DFT results

ytterbium-doped Hf$_{0.5}$Zr$_{0.5}$O$_2$, monoclinic P21/c polymorph, 12.5% cation-site substitution, 3.12% of O sites vacant as compensation, relaxed lattice parameters and positions (zero stress), one Hf$_{14}$Zr$_{14}$Yb$_4$O$_{62}$ SQS, no configurational averaging; r2SCAN+rVV10; effective coordination number of O 3.4; mean bond length of O 2.138 Å
polar orthorhombic (Pca21) ZrO2 with Sc on 3.12% of the cation sites and V on 3.12% of the cation sites, stress-free, one quasi-random Zr30ScVO64 cell; r2SCAN+rVV10; effective coordination number of O 3.3; mean bond length of O 2.125 Å
scandium and fluorine co-doped monoclinic Hf$_{0.5}$Zr$_{0.5}$O$_2$ (P21/c) with cation-site and anion-site dopant fractions of 6.25% and 3.12% respectively, relaxed lattice parameters and positions (zero stress), one Hf$_{15}$Zr$_{15}$Sc$_2$O$_{62}$F$_2$ SQS, no configurational averaging; r2SCAN+rVV10; effective coordination number of O 3.5; mean bond length of O 2.133 Å; effective coordination number of F 2.9; mean bond length of F 2.185 Å
tetragonal P42/nmc HfO$_2$ with Sc and Ta substituting 3.12% and 3.12% of the cations, respectively, relaxed lattice parameters and positions (zero stress), one Hf$_{30}$ScTaO$_{64}$ SQS, no configurational averaging; r2SCAN+rVV10; effective coordination number of O 3.3; mean bond length of O 2.130 Å
polar orthorhombic (Pca21) Hf0.5Zr0.5O2 with Y on 6.25% of the cation sites and compensating vacancies on 1.56% of the O sites, (111) film at +3% biaxial strain, one quasi-random Hf15Zr15Y2O63 cell; r2SCAN+rVV10; effective coordination number of O 3.3; mean bond length of O 2.151 Å
calcium-doped Hf$_{0.5}$Zr$_{0.5}$O$_2$, monoclinic P21/c polymorph, 6.25% cation-site substitution, 3.12% of O sites vacant as compensation, on a (111) polar-phase template at 0% epitaxial strain, in its own energetically favored orientation, one Hf$_{15}$Zr$_{15}$Ca$_2$O$_{62}$ quasirandom configuration; r2SCAN+rVV10 (remark: the monoclinic phase is strongly distorted); effective coordination number of O 3.2; mean bond length of O 2.127 Å
zinc-doped Hf$_{0.5}$Zr$_{0.5}$O$_2$, monoclinic P21/c polymorph, 6.25% cation-site substitution, 3.12% of O sites vacant as compensation, relaxed lattice parameters and positions (zero stress), one Hf$_{15}$Zr$_{15}$Zn$_2$O$_{62}$ SQS, no configurational averaging; r2SCAN+rVV10; effective coordination number of O 3.4; mean bond length of O 2.125 Å
P21/c HfO$_2$ co-doped with 6.25% Y and 3.12% Si on the cation sublattice, charge-compensated by vacancies on 1.56% of O sites, relaxed lattice parameters and positions (zero stress), one Hf$_{29}$Y$_2$SiO$_{63}$ SQS, no configurational averaging; r2SCAN+rVV10; effective coordination number of O 3.2; mean bond length of O 2.096 Å
barium-doped Hf$_{0.5}$Zr$_{0.5}$O$_2$, monoclinic P21/c polymorph, 3.12% cation-site substitution, 1.56% of O sites vacant as compensation, on a (111) polar-phase template at +3% epitaxial strain, in its own energetically favored orientation, one Zr$_{16}$Hf$_{15}$BaO$_{63}$ quasirandom configuration; r2SCAN+rVV10; effective coordination number of O 3.3; mean bond length of O 2.134 Å
tetragonal P42/nmc ZrO$_2$ with Sc and Mo substituting 6.25% and 3.12% of the cations, respectively, relaxed lattice parameters and positions (zero stress), one Zr$_{29}$Sc$_2$MoO$_{64}$ SQS, no configurational averaging; r2SCAN+rVV10; effective coordination number of O 3.2; mean bond length of O 2.132 Å
polar orthorhombic (Pca21) Hf0.5Zr0.5O2 with Y on 18.8% of the cation sites and compensating vacancies on 4.69% of the O sites, stress-free, one quasi-random Hf13Zr13Y6O61 cell; r2SCAN+rVV10 (remark: the polar phase is strongly distorted; a more distorted form of the stress-free polar phase is lower); effective coordination number of O 3.4; mean bond length of O 2.151 Å
polar orthorhombic (Pca21) Hf$_{0.5}$Zr$_{0.5}$O$_2$ with La on 6.25% of the cation sites and compensating vacancies on 1.56% of the O sites, on a (111) polar-phase template at -2% epitaxial strain, in its own energetically favored orientation, one Hf$_{15}$Zr$_{15}$La$_2$O$_{63}$ quasirandom configuration; r2SCAN+rVV10; effective coordination number of O 3.3; mean bond length of O 2.127 Å
polar orthorhombic (Pca21) Hf$_{0.5}$Zr$_{0.5}$O$_2$ with Ca on 3.12% of the cation sites and compensating vacancies on 1.56% of the O sites, (001)-oriented film at -2% biaxial strain, single Zr$_{16}$Hf$_{15}$CaO$_{63}$ special quasirandom structure; r2SCAN+rVV10; effective coordination number of O 3.4; mean bond length of O 2.121 Å
tetragonal P42/nmc HfO$_2$ with La and Ta substituting 6.25% and 6.25% of the cations, respectively, on a (001) polar-phase template at 0% epitaxial strain, in its own energetically favored orientation, one Hf$_{28}$La$_2$Ta$_2$O$_{64}$ quasirandom configuration; r2SCAN+rVV10 (remark: the tetragonal cell is distorted, and is tetragonal only on average); effective coordination number of O 3.1; mean bond length of O 2.122 Å
gadolinium-doped Hf$_{0.5}$Zr$_{0.5}$O$_2$, monoclinic P21/c polymorph, 6.25% cation-site substitution, 1.56% of O sites vacant as compensation, on a (001) polar-phase template at +1% epitaxial strain, in its own energetically favored orientation, one Hf$_{15}$Zr$_{15}$Gd$_2$O$_{63}$ quasirandom configuration; r2SCAN+rVV10; effective coordination number of O 3.4; mean bond length of O 2.144 Å
titanium-doped Hf$_{0.5}$Zr$_{0.5}$O$_2$, monoclinic P21/c polymorph, 6.25% cation-site doping, on a (001) polar-phase template at +2% epitaxial strain, in its own energetically favored orientation, one Hf$_{15}$Zr$_{15}$Ti$_2$O$_{64}$ quasirandom configuration; r2SCAN+rVV10; effective coordination number of O 3.4; mean bond length of O 2.123 Å
tetragonal P42/nmc phase of ZrO$_2$ with La (3.12% of cation sites) and Al (3.12% of cation sites), charge-balanced by vacancies on 1.56% of the O sublattice, relaxed lattice parameters and positions (zero stress), one Zr$_{30}$LaAlO$_{63}$ SQS, no configurational averaging; r2SCAN+rVV10; effective coordination number of O 3.2; mean bond length of O 2.137 Å
Mg-doped tetragonal (P42/nmc) Hf$_{0.5}$Zr$_{0.5}$O$_2$ with Mg on 3.12% of cation sites and compensating vacancies on 1.56% of O sites, on a (111) polar-phase template at +2% epitaxial strain, in its own energetically favored orientation, one Zr$_{16}$Hf$_{15}$MgO$_{63}$ quasirandom configuration; r2SCAN+rVV10 (remark: the tetragonal cell is distorted, and is tetragonal only on average); effective coordination number of O 3.3; mean bond length of O 2.138 Å
polar orthorhombic (Pca21) ZrO2 with Y on 6.25% of the cation sites and Nb on 6.25% of the cation sites, clamped to the polar phase's (001) plane at 0% biaxial strain, in its own lowest orientation, one quasi-random Zr28Y2Nb2O64 cell; r2SCAN+rVV10; effective coordination number of O 3.3; mean bond length of O 2.141 Å
polar orthorhombic (Pca21) Hf0.5Zr0.5O2 with Ba on 6.25% of the cation sites and compensating vacancies on 3.12% of the O sites, (001) film at -2% biaxial strain, one quasi-random Hf15Zr15Ba2O62 cell; r2SCAN+rVV10; effective coordination number of O 3.2; mean bond length of O 2.119 Å
tetragonal P42/nmc ZrO$_2$ with Sr and W substituting 3.12% and 3.12% of the cations, respectively, relaxed lattice parameters and positions (zero stress), one Zr$_{30}$SrWO$_{64}$ SQS, no configurational averaging; r2SCAN+rVV10; effective coordination number of O 3.2; mean bond length of O 2.134 Å
Gd/Ta co-substituted Pca2₁ HfO$_2$ (Gd on 6.25% of cation sites, Ta on 6.25% of cation sites), relaxed lattice parameters and positions (zero stress), one Hf$_{28}$Gd$_2$Ta$_2$O$_{64}$ SQS, no configurational averaging; r2SCAN+rVV10; effective coordination number of O 3.4; mean bond length of O 2.129 Å
lanthanum and fluorine co-doped monoclinic Hf$_{0.5}$Zr$_{0.5}$O$_2$ (P21/c) with cation-site and anion-site dopant fractions of 3.12% and 1.56% respectively, relaxed lattice parameters and positions (zero stress), one Zr$_{16}$Hf$_{15}$LaO$_{63}$F SQS, no configurational averaging; r2SCAN+rVV10; effective coordination number of O 3.4; mean bond length of O 2.140 Å; effective coordination number of F 2.7; mean bond length of F 2.197 Å
monoclinic (P21/c) ZrO2 with Al on 3.12% of the cation sites, Ga on 3.12% of the cation sites and compensating vacancies on 1.56% of the O sites, stress-free, one quasi-random Zr30AlGaO63 cell; r2SCAN+rVV10; effective coordination number of O 3.3; mean bond length of O 2.123 Å
monoclinic (P21/c) Hf0.5Zr0.5O2 with Be on 3.12% of the cation sites and compensating vacancies on 1.56% of the O sites, clamped to the polar phase's (001) plane at -2% biaxial strain, in its own lowest orientation, one quasi-random Zr16Hf15BeO63 cell; r2SCAN+rVV10; effective coordination number of O 3.2; mean bond length of O 2.085 Å
tetragonal P42/nmc HfO$_2$ with Y and Ta substituting 3.12% and 3.12% of the cations, respectively, relaxed lattice parameters and positions (zero stress), one Hf$_{30}$YTaO$_{64}$ SQS, no configurational averaging; r2SCAN+rVV10; effective coordination number of O 3.3; mean bond length of O 2.133 Å
Al/Nb co-substituted Pca2₁ HfO$_2$ (Al on 6.25% of cation sites, Nb on 6.25% of cation sites), (001)-oriented film at 0% biaxial strain, single Hf$_{28}$Al$_2$Nb$_2$O$_{64}$ special quasirandom structure; r2SCAN+rVV10; effective coordination number of O 3.3; mean bond length of O 2.105 Å
P21/c HfO$_2$ co-doped with 6.25% La and 6.25% Al on the cation sublattice, charge-compensated by vacancies on 3.12% of O sites, relaxed lattice parameters and positions (zero stress), one Hf$_{28}$La$_2$Al$_2$O$_{62}$ SQS, no configurational averaging; r2SCAN+rVV10; effective coordination number of O 3.2; mean bond length of O 2.111 Å
tetragonal P42/nmc ZrO$_2$ with Al and Ta substituting 6.25% and 6.25% of the cations, respectively, on a (001) polar-phase template at 0% epitaxial strain, in its own energetically favored orientation, one Zr$_{28}$Al$_2$Ta$_2$O$_{64}$ quasirandom configuration; r2SCAN+rVV10 (remark: the tetragonal cell is distorted, and is tetragonal only on average); effective coordination number of O 3.0; mean bond length of O 2.094 Å
tetragonal P42/nmc ZrO$_2$ with Al and W substituting 6.25% and 3.12% of the cations, respectively, relaxed lattice parameters and positions (zero stress), one Zr$_{29}$Al$_2$WO$_{64}$ SQS, no configurational averaging; r2SCAN+rVV10 (remark: the tetragonal cell is distorted, and is tetragonal only on average); effective coordination number of O 3.0; mean bond length of O 2.094 Å
P21/c ZrO$_2$ co-doped with 6.25% Al and 3.12% Si on the cation sublattice, charge-compensated by vacancies on 1.56% of O sites, relaxed lattice parameters and positions (zero stress), one Zr$_{29}$Al$_2$SiO$_{63}$ SQS, no configurational averaging; r2SCAN+rVV10 (remark: the monoclinic phase is strongly distorted); effective coordination number of O 3.1; mean bond length of O 2.082 Å
Hf$_{0.5}$Zr$_{0.5}$O$_2$ + 6.25 at.% Sc (cation basis), orthorhombic Pbca, antipolar, with 1.56% of O sites empty to balance the dopant charge, on a (001) polar-phase template at +3% epitaxial strain, in its own energetically favored orientation, one Hf$_{15}$Zr$_{15}$Sc$_2$O$_{63}$ quasirandom configuration; r2SCAN+rVV10; effective coordination number of O 3.4; mean bond length of O 2.155 Å